First-principles data

DFT (LDA) run on MgIn2Se4 (space group I-42m, tetragonal) finished: calculated band gap = 0.8 eV